Simulation summary

Crystal  Symmetry  Case  Method  Result
wurtzite AlN  P63mc  interstitial O, charge -2, C3v symmetry  RPBE at r²SCAN's lattice  average O–Al bond length over 3 bonds to the defect O 1.825 angstrom
cubic AlAs  -  oxygen incorporated on the arsenic sublattice next to silicon incorporated on the aluminum sublattice, charge state +1, C_3v symmetry  RPBE at r²SCAN's lattice  average distance between the defect O and its 3 neighbouring Al atoms in a supercell of 64 lattice sites sampled at a single k-point 1.924 angstrom; average distance between the defect Si and its 3 neighbouring As atoms in a supercell of 64 lattice sites sampled at a single k-point 2.381 angstrom
sapphire (Al2O3)  -  oxygen interstitial, C2-symmetric defect with net charge -2  PBEsol at r²SCAN's lattice  average distance between the defect O and its 3 neighbouring Al atoms in a supercell of 80 lattice sites sampled at a single k-point 1.880 angstrom